Formula  Symmetry  Method  Remark  Resistivity times mean free path, ρλ (mean over directions) [10⁻¹⁶ Ω m²]
IrAl2  Pmmm, orthorhombic  r2SCAN meta-GGA  doubtful  13.90